Calculated properties

HfTiIr4Zn2 in P4/mmm, neutral Zn vacancy (site 1 of 2), 32-atom cell, from the pure elements by vdW-DF-cx (remark: doubtful: it includes the strain energy of another functional's geometry) → formation energy 2.58 eV
Mo2V2S5Se3 in Pm, neutral V vacancy (next to 1 S and 5 Se), 24-atom cell, from the pure elements by vdW-DF2 (remark: doubtful: it includes the strain energy of another functional's geometry) → formation energy 3.50 eV
Sc2GeSe4 in R3m, no. 160, neutral vacant scandium site (site 2 of 2), 28-atom cell, from the pure elements by DFT (LDA) (remark: doubtful: it includes the strain energy of another functional's geometry) → formation energy 4.33 eV
SrPdAu4 intermetallic in P-6m2, no. 187, neutral vacant gold site (6-fold site), 36-atom cell, from the pure elements by vdW-DF3-opt2 (remark: doubtful: it includes the strain energy of another functional's geometry) → formation energy 0.76 eV
TiCo6Al5 intermetallic in Cmmm, no. 65, neutral vacant aluminum site (site 2 of 3), 36-atom cell, from the pure elements by r2SCAN+rVV10 (remark: doubtful: it includes the strain energy of another functional's geometry) → formation energy 3.26 eV
Y3FeAl3Sn2 in P-62m, neutral Fe-on-Sn antisite, 27-atom cell, from the pure elements by DFT (PBEsol) → formation energy 2.66 eV
Sc2Te3 in P-1, neutral Te vacancy (site 1 of 6), 40-atom cell, Sc-rich by DFT (r2SCAN) → formation energy 1.11 eV
MgCd2ZnS4 (magnesium cadmium zinc sulfide) in I-4, no. 82, neutral antisite zinc on the magnesium sublattice, 32-atom cell, from the pure elements by vdW-DF-cx (remark: doubtful: it includes the strain energy of another functional's geometry) → formation energy 1.35 eV
Cu2ZnGaTe4 (copper zinc gallium telluride) in I-42m, no. 121, neutral antisite copper on the zinc sublattice, 32-atom cell, from the pure elements by DFT (r2SCAN) → formation energy 0.92 eV
PdAu14In intermetallic in Amm2, no. 38, neutral antisite palladium on the gold sublattice (site 3 of 7), 32-atom cell, from the pure elements by MACE-MPA-0 (machine-learned potential) → formation energy -0.27 eV
Ti4CuSi4 (titanium copper silicide) in C2/m, no. 12, neutral vacant titanium site (7-fold site), 27-atom cell, from the pure elements by PET-OMat-S (machine-learned potential) → formation energy 3.25 eV
ZrSnS4 (zirconium tin sulfide), neutral antisite tin on the zirconium sublattice in a sheet, 36-atom cell, from the pure elements by optPBE-vdW (remark: doubtful: it includes the strain energy of another functional's geometry) → formation energy 3.97 eV
Zr2Ti2CrN5 (zirconium titanium chromium nitride) in I4/mmm, no. 139, neutral vacant chromium site, 50-atom cell, from the pure elements by hybrid DFT (HSE06) (remark: doubtful: it includes the strain energy of another functional's geometry) → formation energy -0.31 eV
Hf3Rh2Al3 intermetallic in P-62m, no. 189, neutral antisite rhodium on the hafnium sublattice, 24-atom cell, from the pure elements by r2SCAN+D3(BJ)+SOC (remark: doubtful: it includes the strain energy of another functional's geometry) → formation energy 0.92 eV
NaH3O2 in Pbca, no. 61, neutral vacant hydrogen site (site 3 of 3), 48-atom cell, from the pure elements by rVV10 → formation energy 2.80 eV
AgCN4H4 in P-1, no. 2, neutral native hydrogen interstitial, 40-atom cell, from the pure elements by r2SCAN+D3(BJ) → formation energy 1.08 eV